DFT results

MoF6 adsorbed on Mo(110) with an H precoverage of 10.7 nm⁻² (1.12 nm² of surface per periodic cell) was studied in optB88-vdW//rev-vdW-DF2 (remark: the same calculation in rev-vdW-DF2 missed its lab check on clean surfaces; a bond is so stretched that an adsorbate may be little more than its pieces; an adsorbed state may be short-lived; a ligand has nearly left the adsorbed molecule; it binds differently on the clean surface), where its adsorption energy difference from the bare surface (positive if weaker) equals 0.47 eV.

Within optB88-vdW//rev-vdW-DF2, Ir(EtCp)(cod) adsorbed on Ir(111) precovered with 7.4 O per nm² (1.61 nm² cell, cod: 1,5-cyclooctadiene) (remark: the same calculation in rev-vdW-DF2 missed its lab check on clean surfaces; includes a transfer of charge that depends on the cell, and is probably overstated; it binds differently on the clean surface) is found to have an adsorption energy difference from the bare surface (positive if weaker) of -0.17 eV.

adsorbed NH2 on Ru(0001) (cyclopentadienyl precoverage 1.9 nm⁻²) (1.59 nm² of surface per periodic cell) was studied in RPBE//rev-vdW-DF2 (remark: the same calculation in rev-vdW-DF2 missed its lab check on clean surfaces; the clean surface's cell may differ in width), where its adsorption energy difference from the bare surface (positive if weaker) equals 0.22 eV.

Cu(acac)2 adsorbed on Al-terminated θ-CuAl2(001) precovered with 1.6 CH3CH(CH2)CH3 per nm² (1.83 nm² cell, acac: acetylacetonate) was studied in optB88-vdW//rev-vdW-DF2 (remark: the same calculation in rev-vdW-DF2 missed its lab check on clean surfaces; a bond is so stretched that an adsorbate may be little more than its pieces; the layer rearranges into a lower form than its reference; a pose with a barely broken bond is lower; an adsorbed state may be short-lived; it may split as it lands; it binds differently on the clean surface), where its adsorption energy difference from the bare surface (positive if weaker) equals -0.04 eV.